When neutral B_i in trigonal Mg3Y3RhPd2 in P31m (cell size N_atoms = 27) is calculated with r2SCAN+rVV10, the electronic DOS in a window of about ±0.4 eV centered on the Fermi energy is 0.642 states/eV per atom.
We ran r2SCAN meta-GGA on Ni_Fe (9-fold site) in orthorhombic HfFe5B2 in Immm (substitution level 1/15) and found that its electronic DOS in a window of about ±0.4 eV centered on the Fermi energy is 0.457 states/eV per atom, its spin polarization around the Fermi energy is -17.47 %, its total magnetization of the cell is 30.43 μB and its largest atomic spin magnetic moment is 2.443 μB.
We ran DFT (PBEsol) on a neutral C interstitial in FeIr2 in C2/c (48-atom cell) and found that its electronic DOS in a window of about ±0.4 eV centered on the Fermi energy is 1.125 states/eV per atom, its total magnetization of the cell is 0.000 μB and its largest atomic spin magnetic moment is 1.943 μB.
When cubic Hf3Zn3N in Fd-3m is calculated with OFR2, the electronic DOS in a window of about ±0.4 eV centered on the Fermi energy is 0.581 states/eV per atom.
When a neutral Sn vacancy (4-fold site) in Sr2Pd4Sn3As in P-4m2 (30-atom cell) is calculated with r2SCAN meta-GGA, the electronic DOS in a window of about ±0.4 eV centered on the Fermi energy is 0.457 states/eV per atom.
When a neutral Sn vacancy (7-fold site) in Co3Sn7 in Im-3m (40-atom cell) is calculated with TPSS, the electronic DOS in a window of about ±0.4 eV centered on the Fermi energy is 0.467 states/eV per atom.
When Ag substituting for Au in AuCu2 in I4/mmm (20% Ag) is calculated with DFT (PBEsol), the electronic DOS in a window of about ±0.4 eV centered on the Fermi energy is 0.288 states/eV per atom.
We ran mBEEF on tetragonal SrScSb in P4/nmm and found that its electronic DOS in a window of about ±0.4 eV centered on the Fermi energy is 0.876 states/eV per atom.